Simulation summary

We ran r²SCAN+rVV10 with HSE06 band edges on Fm-3m BaS(100) on Fm-3m K2PdCl6(100) and found that its valence offset (film less substrate) is 1.80 eV and its conduction offset (film less substrate) is 2.73 eV.
We ran r²SCAN+rVV10 with HSE06 band edges on the InSe (0001) (P6_3/mmc)/CaI2 (0001) heterojunction and found that its valence offset (film less substrate) is 1.29 eV and its conduction offset (film less substrate) is -1.86 eV.
We ran r²SCAN+rVV10 with HSE06 band edges on Fm-3m ScN(100) on I41/amd ScVO4(110) and found that its valence offset (film less substrate) is 3.73 eV and its conduction offset (film less substrate) is 0.52 eV.
When Fd-3m Si(110) on P21/m ZrSe3(001) is calculated with r²SCAN+rVV10 with HSE06 band edges, the valence offset (film less substrate) is 0.17 eV and the conduction offset (film less substrate) is 0.34 eV.